The reaction Si-H* + SiH3Cl → Si-SiH3* + HCl on Si(100)-(2×1):H with one H per dimer atom (lateral cell area: 1.18 nm²) was studied in r²SCAN+rVV10, where its length of the new Si-Si bond in the product equals 2.34 Å.
Within r2SCAN meta-GGA, S bound to a monovacancy in cubic Cu (Fm-3m) (sulfur with 12 Cu in its first coordination shell) (remark: not checked against measurements) is found to have a binding energy of interstitial S to the vacancy (positive if they attract, without zero-point energy) of 3.16 eV and a binding energy of interstitial S to the vacancy (positive if they attract, with zero-point energy) of 3.21 eV.